Computed values

r2SCAN meta-GGA run on MgIrB (P6222), 193Ir Mössbauer spectrum finished: quadrupole splitting (Ir) = 4.51 mm/s, field gradient Vzz (Ir) = 29.3 ×10²¹ V/m², field gradient's asymmetry (Ir) = 0.05